At the GGA-PBEsol level, ZrVNb2N4 (space group P3m1, #156) (lattice fixed to that of ZrTaNb2N4) shows a 300 K lattice-scattering resistivity in the basal plane of 26.27 μΩ-cm, a phonon-limited resistivity along the c axis at 300 K of 175.7 μΩ-cm, an EPC constant λ of 0.223 and an electron MFP at 300 K of 7.938 nm.

According to r2SCAN meta-GGA, TaZrVN3 (space group P3, #143) has a 300 K lattice-scattering resistivity in the basal plane of 51.72 μΩ-cm, a phonon-limited resistivity along the c axis at 300 K of 91.11 μΩ-cm, an EPC constant λ of 0.396 and an electron MFP at 300 K of 5.055 nm.

According to r2SCAN meta-GGA, BaPt2As2 (space group I4/mmm, #139) has a 300 K lattice-scattering resistivity in the basal plane of 18.30 μΩ-cm, a phonon-limited resistivity along the c axis at 300 K of 42.98 μΩ-cm, an EPC constant λ of 0.538 and an electron MFP at 300 K of 6.937 nm.

At the GGA-PBEsol level, Sc3Ru2Cu (space group P4/mmm) (on the lattice of Ti3Ru2Cu) shows a 300 K lattice-scattering resistivity in the basal plane of 8.218 μΩ-cm, a phonon-limited resistivity along the c axis at 300 K of 6.694 μΩ-cm, an EPC constant λ of 0.215 and an electron MFP at 300 K of 14.50 nm.